DFT results

GGA-PBEsol gives the band of the antisymmetric Hf-Cl stretch of Cl bonded to Hf (2 modes per cell) at the reacting site after the step O-H* + HfCl4 → O-HfCl3* + HCl on dried a-SiO₂ with strained, exposed Si and 1.4 × 10¹⁴ free OH groups per cm² (1.5 nm² supercell) (remark: not checked against measurements; one small patch, and a learned potential made the glass; the product may have lower forms; rough, from few k-points) an infrared intensity per cell, sum of the two in-plane polarizations of 110 km/mol.
scalar-relativistic r2SCAN predicts that an isolated Be⁰–Mn⁰ atom pair (pair energy minus the sum of the isolated-atom energies, lowest state found) (remark: not checked against measurements) has a pair potential V(r) at r = 0.1 Å of 7329.2 eV, a pair potential V(r) at r = 0.125 Å of 5144.0 eV, a pair potential V(r) at r = 0.15 Å of 3788.3 eV, a pair potential V(r) at r = 0.2 Å of 2222.6 eV, a pair potential V(r) at r = 0.25 Å of 1384.6 eV and a pair potential V(r) at r = 0.3 Å of 904.0 eV.
RPBE//rev-vdW-DF2 predicts that Al(CH3CH(CH2)CH3)2(CH2CHCH2) adsorbed on Al/Ir-terminated IrAl(110) (remark: the same calculation in rev-vdW-DF2 missed its lab check; a pose with a barely broken bond is lower; some starts fell apart, so it may be short-lived) has an adsorption energy ΔE_ads (exothermic negative) of -0.46 eV and a formation energy referenced to solid Al and gas-phase CH₄ and H₂ of 9.67 eV.
HISS gives N_O in amorphous In-Ga-Zn-O (In:Ga:Zn = 1:4:1) (site mean) (remark: a learned potential made the glass; not checked against measurements, and a related check on crystals missed) an energy of reaction of ½N₂ with the oxygen vacancy of charge 0 to give a filled site of charge -1 (Fermi level at the bottom of the conduction band, negative if energetically favourable) of -0.87 eV and an energy of reaction of ½N₂ with the oxygen vacancy of charge +2 to give a filled site of charge -1 (Fermi level at the bottom of the conduction band, negative if energetically favourable) of -2.07 eV.
GGA-PBEsol gives P42/nmc-phase ZrO₂ whose cation sites are 6.25% Mg and whose O sites are 3.12% vacant, the vacancies compensating the dopant (in-plane lattice fixed to the polar phase's (111) plane at 0% biaxial strain, most stable orientation of this phase, one Zr₃₀Mg₂O₆₂ special quasirandom structure) (remark: not checked against measurements) a calculated energy band gap (counting any defect levels) of 4.0 eV.
r²SCAN predicts that a Sb substitutional on Si (Sb(Si)) in orthorhombic Si₂N₂O (Cmc2₁, orthorhombic) (defect charge of -1) (remark: such values missed their lab check) has an initial-state Si 2p ΔBE referenced to the defect-free host (1 atom, distance to defect center 3.0 Å, algebraic maximum over 3 nonequivalent sites at that distance) of -0.67 eV, an initial-state N 1s core-level binding energy shift relative to the pristine crystal for an atom 3.0 Å from the defect center of -0.44 eV, an initial-state Si 2p core-level binding energy shift relative to the pristine crystal for an atom 3.1 Å from the defect center of -1.03 eV, an initial-state O 1s core-level binding energy shift relative to the pristine crystal for an atom 3.1 Å from the defect center of -0.52 eV, an initial-state chemical shift of the Si 2p binding energy with respect to the defect-free host, averaged over 2 atoms located 3.3 Å from the center of the defect of -0.80 eV and an initial-state N 1s core-level binding energy shift relative to the pristine crystal for an atom 3.4 Å from the defect center of -0.30 eV.
PBEsol + non-self-consistent spin-orbit coupling on rescaled r2SCAN geometries predicts that a freestanding 0.46 nm thick membrane with (111) surface orientation, made of cubic Mo₃Al (Pm3̄n, cubic) (atomic layers: 7, termination: Al on both faces) has a density of states at the Fermi level of 0.986 states/(eV atom).
r2SCAN + spin-orbit coupling gives Ti2PbC (P63/mmc) (remark: not checked against measurements) a ρ₀λ product along a (constant mean free path approximation) of 9.80 ×10⁻¹⁶ Ω m², a c-axis ρ₀λ figure of merit in the constant-mean-free-path approximation of 53.0 ×10⁻¹⁶ Ω m² and a directionally averaged resistivity–mean free path product, constant-λ approximation of 13.5 ×10⁻¹⁶ Ω m².
ωB97M-V//ωB97X-D3(BJ) predicts that the gas-phase dissociation GeH3(SiMe3)⁺ → GeH2(SiMe3)⁺ + H (remark: not checked against measurements) has a ΔE_diss(0 K) of 1.79 eV.
r²SCAN gives cubic Ir (Fm3̄m, cubic) ((110)[001] shear loading, all other σij = 0) an elastic strain energy per atom at a shear strain of 1.4% of 2.4 meV atom⁻¹, an elastic strain energy per atom at a shear strain of 3.5% of 15.0 meV atom⁻¹, an elastic strain energy per atom at a shear strain of 7% of 59.1 meV atom⁻¹ and an elastic strain energy per atom at a shear strain of 10.5% of 130.3 meV atom⁻¹.
HSE06 predicts that a Sb substitutional next to a single vacancy (Sb(Si)–Va(Si)) in Si-I (charge -2, spin 1/2, about D3d symmetry, nucleus: Si with 4 Si at 2.34 to 2.37 Å, 2.34 Å from the atom with the most spin, mean of 12 alike) (remark: probably depends on the cell's size; sensitive to the k-mesh) has a N↑ − N↓ in the atom's Voronoi cell of 0.003 electrons, a net s-electron spin within the atom's projector augmented-wave sphere of -0.001 electrons, a spin-up minus spin-down p occupation in the atom's PAW sphere of -0.001 electrons and an integrated d spin density inside the atomic PAW sphere of 0.001 electrons.
HSE06 on r2SCAN geometries gives an O atom (bonded to 1 In and 2 Zn at 1.85 to 2.07 Å) in reduced-density amorphous InGaZnO₄ (ρ = 4.75 g cm⁻³) (pristine, quenched model 3) (remark: such values missed their lab check; a learned potential made the glass) a C_Q (e²qQ/h) of ¹⁷O of 5.07 MHz.
HSE06 on r2SCAN geometries predicts that B-substituted diamond (Fd-3m, B/(B+C) = 1.56%, B content 2.8×10²¹ cm⁻³) (periodically repeated neutral dopants, lattice constants fixed at the undoped r2SCAN values, no SOC) (remark: this method missed its lab check) has a calculated band gap change of the undoped host at the same hole concentration in a jellium background of -0.054 eV, a hole optical mass in the jellium-doped pure host at equal carrier density of 0.506 mₑ and an unscreened plasma energy of the undoped host at the same hole concentration with a jellium background of 2.75 eV.
optB88-vdW//rev-vdW-DF2 gives CH₂CHC* dissociation to CHCHC* + H* at the (101̄5) surface of ruthenium (remark: not checked against measurements) a reaction energy at infinite separation of the adsorbed species of -0.28 eV.
ωB97X-D3(BJ) predicts that gaseous Hf(NMe2)2(OiPr)⁻ (singlet, anion of: bis(dimethylamido)(isopropoxo)hafnium) has a q_Hirshfeld(Hf) of 0.19 e, a min. Hirshfeld charge, single NMe2 ligand of -0.42 e, a max. Hirshfeld charge per NMe₂ ligand of -0.36 e and an OiPr Hirshfeld charge of -0.41 e.
RPBE//rev-vdW-DF2 predicts that the reaction MoO2(CH3C(O)CC(CH3)O)(acac)* → MoO2(acac)* + CH3C(O)CC(CH3)O* on Mo(110) (acac: acetylacetonate) (remark: this method puts whole depositions too far uphill; close to its periodic image, so may depend on the cell's size) has a reaction energy at infinite separation of the adsorbed species of -1.14 eV.